Computed values

- Nb3 cluster adsorbed on the bare theta-TaN(0001) surface with Ta termination, most stable isomer lying flat on the surface: GGA-PBEsol shortest Nb-Nb distance within the cluster 2.52 Å, shortest distance to a surface Ta atom 2.67 Å, net Bader charge on the cluster -0.08 e, net Hirshfeld spin moment on the cluster 0.0 μB, adhesion energy against the free cluster frozen in this shape (positive if bound) 13.53 eV
- adsorbed niobium cluster of 2 atoms on graphene, most stable isomer lying flat on the surface: r2SCAN+rVV10 shortest Nb-Nb distance within the cluster 2.14 Å, shortest distance to a surface C atom 2.35 Å, net Bader charge on the cluster 0.96 e, net Hirshfeld spin moment on the cluster 0.9 μB, adhesion energy against the free cluster frozen in this shape (positive if bound) 1.53 eV